Calculated properties

When Rb2Pb(SeO3)2 in R-3m is calculated with r²SCAN, the average volume per atom is 19.0 Å3/atom.